r²SCAN ΔSCF on r²SCAN+rVV10 geometries gives a Br atom (bonded to Ti; accepting an H bond from O; one of 2 alike) of intact adsorbed TiBr4 on amorphous Al2O3 surface with OH at an areal density of 7.2 nm⁻² (0.90 nm⁻² coverage) (remark: its lab check passed, but had no case like this; one small patch, and a learned potential made the glass; the surface is metastable, as it has a lower form; partly dissociated, with a bond stretched by over 18%; a bond of the surface opens) a Br 3d5/2 core-level binding energy (CLBE, from the surface's pre-adsorption vacuum level, aligned to one measured peak) of 73.57 eV.
r²SCAN gives an Cu atom inserted into amorphous Ge2As3Se5 (mean over the most stable site of each cell) (remark: not checked against measurements; a learned potential made the glass; the guest binds to a flaw of the glass in some cells; charge or spin leaves the guest in some cells) a charge-state transition level (1+/0) referenced to the VBM of 0.79 eV and a charge-state transition level (0/1−) referenced to the VBM of 0.92 eV.
PBEsol on rescaled r²SCAN geometries gives a free-standing 1.04 nm thick (100) film of RhAl [Pm-3m] (7 atomic layers, both faces Al-terminated) (remark: the relaxation wasn't fully converged; functionals differ widely on its moments) a density of states at the Fermi level of 0.760 states/(eV atom).
r²SCAN gives a Zn atom (bonded to 4 O; 3.91 Å from the defect) at an O vacancy holding one H (charge -1; as H on metal; the missing O was bonded to 1 In and 3 Zn; nearest metals Zn at 2.0 Å, Zn at 2.1 Å, Zn at 2.4 Å, In at 2.5 Å and Zn at 3.1 Å) in amorphous In-Zn oxide (In:Zn = 1:3) (remark: such values missed their lab check; a learned potential made the glass; it may ionize in a larger cell; metals trap two of the electrons, and in HSE06 such forms are almost never as stable as charge +1; includes a lasting rearrangement of the glass) a ⁶⁷Zn NQCC (C_Q) of -15.5 MHz and an EFG asymmetry parameter η of 0.88.
r²SCAN+rVV10 predicts that one Ni atom on suspended single-layer 1T-HfSe2 with a closest-spaced pair of V_Se, one per face (at its adsorption site) (remark: this method missed its lab check) has an out-of-plane distance from the center plane of the sheet of 0.90 Å.
rev-vdW-DF2 on r²SCAN+rVV10 geometries predicts that one Cu atom adsorbed on 2% biaxially tensile-strained free-standing pristine monolayer h-BN (remark: the same calculation in r2SCAN+rVV10 missed its lab check) has a binding strength at the deepest site, measured from the isolated atom (positive if bound) of 0.38 eV and a penetration transition-state energy vs. free atom of 5.93 eV.
transition-state theory on rev-vdW-DF2//r²SCAN+rVV10 gives the reaction PH* → P* + H* (decomposition of an adsorbed fragment; the group's H moves to a surface Si atom that is two bonds from its site) bridging the two atoms of one dimer (Si and Si) on Si(001) 2×1 surface without co-adsorbates (periodic surface cell, 2.36 nm²) (remark: r2SCAN+rVV10 missed its lab check on barriers; the path was followed in a higher electronic state) a log10 k (k in s⁻¹) at 400 °C of 6.9, a log10 k (k in s⁻¹) at 600 °C of 8.3, a log10 k (k in s⁻¹) at 800 °C of 9.1 and a log10 k (k in s⁻¹) at 1000 °C of 9.7.
optB88-vdW//r²SCAN+rVV10 gives the reaction O-H* + Mo(C6H6)2 → O-Mo(C6H6)(C6H6·H)* on amorphous HfO2 with 6.7 OH per nm² (1.19 nm² cell) (remark: r2SCAN+rVV10 missed its lab check on barriers; a lower path may exist; one patch of a glass that a learned potential made) a ΔE‡ (from the adsorbed state) of 1.61 eV.